Calculations on Li2FeNi3O8 (lithium iron nickel oxide) in R-3m (+1.5% (0001) biaxial strain) with LDA yield a net magnetic moment μ of 0.01 μB per atom.
Calculations on a sheet of Hf3SnSe4Te4 with LDA (remark: doubtful) yield a WF of 5.17 eV.
With GFN1-xTB (tight binding), we obtain for InGaN2 (indium gallium nitride) in R3m (-2.4% (0001) biaxial strain) an energy relative to the unstrained structure of 8.780 meV per atom and an average in-plane normal stress (+ tensile, − compressive) of -4.087 GPa.
Calculations on Cd6S3Se2Te in Cm (-1% strain applied along the [001] axis) with PBE+D4 yield a hole effective mass (harmonic mean over directions) of 0.256 m₀.
With r²SCAN, we obtain for B11 TiCu a density of electronic states g(E) within roughly 0.2 eV on either side of the Fermi level of 0.578 states/eV per atom.
With GGA-PBEsol, we obtain for intermetallic NiZnInBi in P3m1 (+1% (0001) biaxial strain) a lattice strain Δd/d0 of the (0001) planes of -0.669 %.
Calculations on intermetallic Ru2CoPtAl4 in Cmmm with MACE-MPA-0 (machine-learned potential) yield a lowest q = 0 optical phonon frequency ν_opt (minus sign if imaginary) of 100.2 cm-1.
Calculations on Ge4SSe2Te in Pm (+1.5% (001) biaxial strain) with HSE yield a computed smallest valence-to-conduction band gap at the same k-point of 1.260 eV.
With r2SCAN+rVV10, we obtain for Cu2SeBr2 in Pmmm (at 1 GPa) a density of electronic states g(E) within roughly 0.2 eV on either side of the Fermi level of 0.785 states/eV per atom.
Calculations on SrRuO3 (strontium ruthenium oxide) in Imma (shear strain of +4.5% between the [010] and [100] directions) with PET-OMat-S (machine-learned potential) yield an energy relative to the unstrained structure of 1.131 meV per atom and a shear stress component of 1.148 GPa.
With GGA-PBE, we obtain for intermetallic NiCu2 in I4/mmm (+1.6% (001) biaxial strain) (remark: without LO-TO splitting) an ω_max(Γ) of 240 cm-1.
Calculations on Mg2SnSiN4 in I-4 with r²SCAN yield a formation energy per atom of -0.89 eV/atom.
Calculations on YGaN2 (yttrium gallium nitride) in R-3m with GGA-PBE yield a volume of 12.2 A^3/atom.
Calculations on CdMgTe2 (cadmium magnesium telluride) in P3m1 (+1.6% (0001) biaxial strain) with GGA-PBEsol yield an a of 4.649 Å, a cell length c of 7.362 Å, a crystallographic density Dx of 4.723 g cm⁻³, a mean nearest-neighbour distance of 2.809 Å, a min. Mg–1NN distance of 2.802 Å and a distance from magnesium to the furthest atom in its first coordination sphere of 2.809 Å.
With GGA-PBEsol, we obtain for Mg4Se3Te in P3m1 (-0.8% strain applied along the [1-100] axis) (remark: without LO-TO splitting) an ω_max(Γ) of 317 cm-1.
Calculations on In2BiBr (indium bismuth bromide) in Imm2 (+2.25% (001) biaxial strain, out-of-plane dimension fixed) with GGA-PBE yield a density of electronic states g(E) within roughly 0.2 eV on either side of the Fermi level of 0.335 states/eV per atom and a mean Fermi velocity ⟨vF⟩ of 6.354 10⁵ m/s.
Calculations on Si2GeSn in R3m with PET-OMat-S (machine-learned potential) yield a lowest q = 0 optical phonon frequency ν_opt (minus sign if imaginary) of 66.58 cm-1.
Calculations on an isolated sheet of SnGeBi4Te8 (+3.6% in-plane biaxial strain) with HSE06@PBE yield an E_vac − E_CBM of 4.62 eV.
With GGA-PBEsol, we obtain for ZrS2 (zirconium sulfide) in Pca2_1 a volume of 19.4 A^3/atom.
Calculations on CdCo3O4 (cadmium cobalt oxide) in P3m1 with GGA-PBE (remark: not the ground state) yield a crystallographic density Dx of 5.679 g cm⁻³, a mean nearest-neighbour distance of 1.984 Å, an a of 3.300 Å, a cell length c of 10.95 Å and a mean Co-site bond distance (CN = 4) of 1.984 Å.
Calculations on Rb2SrSnIBr5 in Pmmm with GGA-PBEsol yield a formation energy per atom of -1.61 eV/atom.
Calculations on Ga4Te2SeS in P3m1 with MACE-MPA-0+D3(BJ) (machine-learned potential) (remark: without LO-TO splitting) yield an ω_max(Γ) of 278 cm-1.
With GGA-PBEsol, we obtain for Cs2SiF6 in Fm-3m a static k value of 5.4.
Calculations on GaAs in P63/mmc with GGA-PBE yield an a of 3.761 Å, a cell length c of 6.467 Å, a crystallographic density Dx of 6.065 g cm⁻³, a mean nearest-neighbour distance of 2.707 Å and a shortest Ga–X distance (X any atom) of 2.707 Å. In the lab, GaAs (zincblende, F-43m) shows a density of 5.316 g/cm³ (300 K).
Calculations on Pt8Ge3Si5 in Pm (+1% (001) biaxial strain, out-of-plane dimension fixed) with GGA-PBEsol yield a density of electronic states g(E) within roughly 0.4 eV on either side of the Fermi level of 0.259 states/eV per atom, an energy relative to the unstrained structure of 3.604 meV per atom and an average in-plane normal stress (+ tensile, − compressive) of 3.821 GPa.
Calculations on SrPbNb2O6 in P4/mmm (+1% biaxial strain in the (001) plane) with SevenNet-l3i5 (machine-learned potential) yield an energy relative to the unstrained structure of 3.001 meV per atom and an average in-plane normal stress (+ tensile, − compressive) of 3.432 GPa.
With MACE-MPA-0 (machine-learned potential), we obtain for millerite (NiS) a formation energy per atom of -0.36 eV/atom. As measured, it has a formation enthalpy of -82 kJ/mol (millerite, 298.15 K).
With PET-OMat-S (machine-learned potential), we obtain for an isolated sheet of Hf3NbSe8 (hafnium niobium selenide) a formation energy per atom of -1.19 eV/atom.
Calculations on intermetallic Ca3La3Sn2 in Pmmm (-3% (001) biaxial strain) with optB88-vdW yield a computed bandgap of 0.00 eV.
With PET-MAD-S 1.6 (machine-learned potential), we obtain for NbMoCN in P3m1 a volume of 10.5 A^3/atom.
Calculations on intermetallic Mo3Ir in Pm-3n (-1.2% (001) biaxial strain) with GGA-PBEsol yield a crystallographic density Dx of 13.43 g cm⁻³, a mean nearest-neighbour distance of 2.523 Å, a min. Mo–1NN distance of 2.435 Å, a distance from molybdenum to the furthest atom in its first coordination sphere of 3.032 Å and a lattice strain Δd/d0 of the (001) planes of 0.839 %.
With GGA-PBE, we obtain for HfZrO4 (hafnium zirconium oxide) in Pmmn (remark: doubtful) a hole effective mass (harmonic mean over directions) of 1.262 m₀.